DFT results

[OFR2] MgPd2Cu (space group P4/mmm): near-Fermi-level density of states (DOS, window half-width ≈ 0.2 eV) = 0.216 states/eV per atom, average Fermi velocity = 7.814 10⁵ m/s
[LDA] B19 VPt: near-Fermi-level density of states (DOS, window half-width ≈ 0.2 eV) = 0.925 states/eV per atom, average Fermi velocity = 3.415 10⁵ m/s